Computed values

SrCaAgAu (space group Amm2)
functional: r2SCAN
gold electric field gradient (Vzz): -13.6 ×10²¹ V/m²
gold electric field gradient (EFG) asymmetry parameter: 0.19

Ra2CeReO6 (space group Fm-3m)
functional: r2SCAN+U shifted to the HSE06 gap
n at 589 nm: 2.64